First-principles data

- Fe_3 cluster on 1L-WS2, lowest-energy 3D or upright configuration: r²SCAN+rVV10 d_min(Fe-Fe) in the cluster 2.26 Å, d_min(S_surf) 2.14 Å, net atomic charge summed over the cluster, Bader method 0.92 e, μ_spin(cluster), Hirshfeld 8.2 Bohr magnetons, adhesion energy from a single-point free-cluster reference at the supported geometry (positive if bound) 2.35 eV
- 4-atom Fe cluster on the Ir(111) surface, lowest-energy 2D structure, lying flat: r²SCAN+rVV10 d_min(Fe-Fe) in the cluster 2.58 Å, d_min(Ir_surf) 2.44 Å, net atomic charge summed over the cluster, Bader method 1.90 e, μ_spin(cluster), Hirshfeld 6.7 Bohr magnetons, adhesion energy from a single-point free-cluster reference at the supported geometry (positive if bound) 12.82 eV
- Fe4 adsorbed on clean wurtzite ZnO(10-10), lowest-energy 2D structure, lying flat: r²SCAN+rVV10 (remark: the flat form isn't level) d_min(Fe-Fe) in the cluster 2.33 Å, d_min(O_surf) 1.92 Å, net atomic charge summed over the cluster, Bader method 1.48 e, μ_spin(cluster), Hirshfeld 14.3 Bohr magnetons, adhesion energy from a single-point free-cluster reference at the supported geometry (positive if bound) 7.22 eV